Formula, Symmetry, Case, Theory, Remark, Result
Cd₃Zn₂MgO₆, #156, -, AM05, doubtful: the gap is so narrow that the bands may be inverted, average electron effective mass 0.08 m₀
Mg2AlN2I, I-4m2, "Co substituting for Mg (4-fold site), 1 in 10", r²SCAN, -, cell spin magnetic moment 2.998 μB; largest local magnetic moment (spin contribution) 2.490 μB
InAs, -, "(110) film, about 9 Å thick, with P for the outermost As", GGA-PBEsol, -, average nearest-neighbour interatomic distance 2.561 Å; thickness t measured between outermost atomic centres 6.737 Å; distance from a substituted site to the nearest host atom in the film 2.545 Å
CuAg₂Ir₇Co₂, #6, -, r²SCAN, doubtful: it includes the strain energy of another functional's geometry, "E_mix (ref. Co₉Ag₂Cu and Ir₉Ag₂Cu, both Pm) -25.07 meV atom⁻¹"
Al₂PAs(112̄0) slab, #160, 3.9 Å film, GGA-PBEsol, -, E_surf 0.73 J m⁻²
ZrHf₂S₄Te₂, #12, "atomically thin sheet, 1 layer", PBE+D3(BJ), -, harmonic average of the effective mass of holes over crystal directions 0.221 m₀
Pt₂HfS₆, #162, "atomically thin sheet, 1 layer", PBE+D3(BJ), -, formation energy -0.70 eV/atom
Pb2Ge2SeS2Te3, Cm, -, GGA-PBEsol, doubtful: it includes the strain energy of another functional's geometry, formation energy -0.13 eV/atom